First-principles data

[r2SCAN+rVV10] amorphous HfO2 with 6.7 OH per nm², reaction Hf(NEtMe)4 → HfC12H32N4(H)* (in which the surface's O-H bond parts, with what it took from the surface in brackets; Hf(NEtMe)4 = tetrakis(ethylmethylamido)hafnium) at a full inhibitor layer of aniline (bound by aniline + OH* → C6H6N* + H2O; 4.2 per nm²), 1.19 nm² cell (remark: a surface atom is drawn up, over an unknown barrier; an unconfirmed saddle; one patch of a glass that a learned potential made): reacting N-H distance at the transition state = 1.15 Å, reacting O-H distance at the transition state = 1.44 Å, reacting Hf-O distance at the transition state = 4.69 Å